Simulation summary

DFT-PBE run on (0001)-oriented Y2O3 surface (R-3c, no. 167), thickness t = 7.6 Å finished: surface energy per unit area = 1.33 J m-2 [expt.: Y2O3 (cubic, Ia-3): mean surface energy 1.66 J/m² (surface enthalpy)]